Computed values

According to PET-OMat-S (machine-learned potential), Ba4CrCuF12 [C2/m, #12] has a highest phonon frequency at q = 0 for the cell used in the calculation of 548.2 cm-1. According to SevenNet-0 (machine-learned potential), U4Co3PtSn2 [Amm2, #38] has a highest phonon frequency at q = 0 for the cell used in the calculation of 169.7 cm-1. At the SevenNet-l3i5 (machine-learned potential) level, Ta2NbSe3 [R32] shows a highest phonon frequency at q = 0 for the cell used in the calculation of 170.6 cm-1. At the SevenNet-0 (machine-learned potential) level, La6AgAuO12 [C2/m, #12] shows a highest phonon frequency at q = 0 for the cell used in the calculation of 549.5 cm-1.